Tetrakis(tert-butoxo)hafnium adsorbed on a full inhibitor layer of (dimethylamino)trimethylsilane (bound by SiMe3(NMe2) → SiC5H14N* + ½ H2; 2.0 per nm²), less one molecule per cell, on bare W(110) slab (slab cell with a surface area of 1.48 nm²) was studied in optB88-vdW//r²SCAN+rVV10 (remark: not checked against measurements), where its adsorption energy for molecular (undissociated) adsorption, negative if favorable equals -1.63 eV.
An O atom (bonded to 2 Ga and 1 Zn; 3.30 Å from the defect) at interstitial H (charge +1; as a hydroxyl; nearest metals Zn at 2.4 Å, Zn at 2.5 Å, In at 2.6 Å, Ga at 2.9 Å and In at 3.0 Å) in melt-quenched amorphous InGaZnO₄ (quench rate 3 K/ps) was studied in LAK on r²SCAN geometries (remark: such values missed their lab check; a learned potential made the glass; includes a lasting rearrangement of the glass), where its C_Q (e²qQ/h) of ¹⁷O equals 4.81 MHz.
the loss of one O atom from adsorbed HCO to the Mo(110) surface, leaving CH* and O*, at an oxygen precoverage of 10.7 atoms per nm² (lateral cell area: 1.12 nm²) was studied in harmonic transition-state theory on rev-vdW-DF2 (remark: this method missed its lab check on clean surfaces' barriers; the layer has a lower arrangement that the search missed; the barrier may be far too high, as the path may not begin at the reactant's lowest pose), where its log10 of the rate constant of the forward reaction in s⁻¹ at 200 °C equals -0.3, its log10 of the rate constant of the forward reaction in s⁻¹ at 300 °C equals 2.0, its log10 of the rate constant of the forward reaction in s⁻¹ at 400 °C equals 3.6 and its log10 of the site-normalized backward rate constant in s⁻¹ at unit coverages, 300 °C equals -10.1.
the reaction Ru(dmbd)(CO)3* + O* → Ru(CO)3* + CH3C(CH2)C(CH3)CH2O* on Ru(10-15) (dmbd: 2,3-dimethylbutadiene) was studied in harmonic transition-state theory on optB88-vdW//rev-vdW-DF2 (remark: the same calculation in rev-vdW-DF2 missed its lab check on barriers; only an estimate, as no saddle converged), where its log10 of the forward rate coefficient in s⁻¹ per surface site at 200 °C, for unit coverages of the reactants equals -8.5, its log10 of the forward rate coefficient in s⁻¹ per surface site at 300 °C, for unit coverages of the reactants equals -4.2, its log10 of the forward rate coefficient in s⁻¹ per surface site at 400 °C, for unit coverages of the reactants equals -1.1 and its log10 of the site-normalized backward rate constant in s⁻¹ at unit coverages, 300 °C equals -11.3.
Within r²SCAN on r²SCAN+rVV10 geometries, the reaction Mg-O + HF → Mg-F + H-O of one molecule with one Mg-O bond in amorphous MgSiO3 (at one 3.05 Å bond picked as typical, with the attacked Mg bonded to 5 O, and the leaving O to 2 Si at angles of 77° and 149° to the bond) (remark: not checked against measurements; a learned potential made the glass; other bonds change too; the search is unsure in glasses with a metal; counted from a lower form of the glass) is found to have an energy of the molecular precursor state relative to the gas-phase molecule plus the empty glass of -0.50 eV.
Within PBE0-D3(BJ), the gas-phase reaction Mo(MeCp)(CO)2(NO) → Mo(CO)2(NO) + MeCp (remark: not checked against measurements) is found to have a bond strength as the dissociation enthalpy at T = 298 K of 476.7 kJ mol⁻¹ and a ΔS_rxn at 298 K and 1 bar of 215 J/(mol K).
Within HSE06-D3//r²SCAN+rVV10, Hf(OEt)4 adsorbed on α-cristobalite SiO2(101) with 4.9 single silanols per nm² (coverage 0.61 per nm², intact) (remark: the same calculation in r2SCAN+rVV10 missed its lab check; counts from the monomer, though the vapour can be largely dimers; at best metastable, as a reacted form is lower in r2SCAN+rVV10) is found to have a ΔE_ads (negative means binding) of -1.52 eV.
an MFM capacitor at V = 0 (film: Pca21 Hf₀.₅Zr₀.₅O₂ (001), both electrodes: W (110)) (8 cation planes thick, ordered alloy, bcc W strained to fit the film, abrupt single-domain model, polarization counted from cubic fluorite, with 1/2 O added and 1/2 H added for each outermost cation at its top interface, polarized toward the top interface, at the interface that the polarization points toward) was studied in r²SCAN+rVV10 (remark: not checked against measurements), where its number of contacts per unit area between film H and electrode W atoms equals 7.6 per nm², its minimum distance between H in the film and W in the electrode equals 1.78 Å, its average H(film)–W(electrode) contact distance equals 1.97 Å, its number of contacts per unit area between film O and electrode W atoms equals 16.4 per nm², its minimum distance between O in the film and W in the electrode equals 1.97 Å and its average O(film)–W(electrode) contact distance equals 2.15 Å.